r²SCAN run on cubic Ti₃Te (titanium telluride) (space group Pm3̄n) finished: E_form = -0.39 eV per atom
r²SCAN run on hexagonal La-Ir-Al compound LaIrAl(101̄0) slab (space group P6̄2m), 18.3 Å thick layer finished: vacuum work function = 2.43 eV
BEEF-vdW run on Sn4Cd3HgSe8 (space group R3m) finished: average volume per atom = 34.4 A^3/atom
r²SCAN run on YIr3 (space group C2/m), (100) surface, 8.6 Å film finished: vacuum work function = 4.40 eV
PET-OMat-S (machine-learned potential) run on tetragonal MgLa₂Ir₃Ge₄ (magnesium lanthanum iridium germanide) (space group P4̄m2), Cd substitutional on Mg (CdMg), 1 out of 4 finished: ΔE_sub = 0.63 eV
HSE06 run on trigonal Co-Pt-Ni compound CoPt₂Ni₃(112̄0) slab (space group P3m1), 7.9 Å thick layer (remark: doubtful: it includes the strain energy of another functional's geometry) finished: surface formation energy = 1.87 J/m²
r²SCAN run on trigonal Zr₆PtGe₂ (zirconium platinum germanide) (space group P31m), neutral missing Zr atom (VZr) (11-fold site), 27-atom supercell, referenced to the pure elements finished: ΔEf = 3.32 eV
PET-OMat-S (machine-learned potential) run on rhombohedral Ba-La-Co compound BaLa₂Co(112̄0) slab (space group R3̄m), 4.0 Å thick layer finished: surface formation energy = 0.58 J/m²